First-principles data

r2SCAN run on trigonal Cs1 F6 Li1 Ti1(11-20) surface in P312, No. 149, 5.3 Å thick finished: ionization potential = 9.18 eV
HSE06 run on AlB2-type BaGa2(11-20) surface in P6/mmm, No. 191, 17.5 Å thick finished: density of states within about 0.2 eV of the Fermi level = 0.604 states/eV per atom
EV93 run on Y2VAsO8 in I-4m2 finished: electron effective mass = 2.25 m_e
LAK run on tetragonal Ga2 In3 P5 in I-4m2, No. 119 finished: calculated band gap = 1.85 eV